Computed values

HSE06 ΔSCF predicts that a Ge atom (bonded to 3 Si at 2.42 to 2.71 Å and 1 Ge at 2.44 Å; 3.5 Å from the defect's centre; 6.5 Å into the Si0.75Ge0.25 from the other interface) at a Si vacancy (charge -2; 8.9 Å into the Si0.75Ge0.25 from the interface) in a stack of SiO2 on Si0.75Ge0.25(001) strained to Si (remark: atoms' shifts narrowly missed their lab check; one small model of the interface; the alloy is an ordered stand-in) has a change in the same atom's Ge 2p binding energy on introducing the defect of -1.00 eV.
HSE06 ΔSCF on r2SCAN geometries gives Ge_Al–Ga_Al in w-aluminum nitride (charge -1, atom: Ge with 3 N at 2.01 to 2.02 Å, part of the defect) (remark: such values missed their lab check) a Ge 2p core-level binding energy shift relative to substitutional Ge on the Al site in charge state +1 of -2.60 eV.
HSE06 ΔSCF on r2SCAN geometries gives N on Ge's site next to Sb on Ge's site in diamond-cubic Ge (space group Fd-3m) (at the measured lattice, charge 0, atom: Ge with 1 N at 1.94 Å and 3 Ge at 2.44 to 2.53 Å, 1.9 Å from the defect) (remark: such values missed their lab check; one k-point can split like atoms by about 0.3 eV) a Ge 2p core-level shift relative to the perfect crystal of 0.48 eV.
HSE06 ΔSCF on r2SCAN geometries predicts that F on O's site next to Ge on Y's site in cubic Y2O3 (space group Ia-3) (charge -2, on the Y site with 6 O at 2.25 to 2.33 Å, atom: Ge with 2 O at 1.96 to 1.99 Å, part of the defect) (remark: such values missed their lab check) has a Ge 2p core-level binding energy shift relative to substitutional Ge on the Y site in charge state +1 of -3.83 eV.
r2SCAN ΔSCF on HSE06 geometries gives a Ge atom (bonded to 4 Ge at 2.45 to 2.50 Å; 3.2 Å from the defect's centre; 2.0 Å into the Ge from the interface) at interstitial H (charge +1; 4.1 Å into the Ge from the interface) in a stack of Ge(001)–GeO2 interface (remark: atoms' shifts narrowly missed their lab check; one small model of the interface) a binding-energy shift of the Ge 2p photoemission line from its mean position in the defect-free Ge interior of 0.30 eV.
HSE06 ΔSCF on r2SCAN geometries gives F on O's site next to a vacancy of O in α-quartz GeO2 (space group P3121) (charge -1, atom: Ge with 3 O at 1.78 to 1.79 Å and 1 Ge at 2.48 Å, 1.5 Å from the defect) (remark: such values missed their lab check) a Ge 2p core-level shift relative to the perfect crystal of -1.19 eV.